DFT results

- moly disilicide (MoSi₂) in I4/mmm, No. 139, interstitial Ge (Geᵢ) diffusion: r²SCAN magnetic moment of Ge (at the transition state) 0.0 μB, relaxation volume (at the transition state) 23.2 Å³, shortest Ge-Si distance (at the transition state) 2.25 Å, shortest Ge-Mo distance (at the transition state) 2.47 Å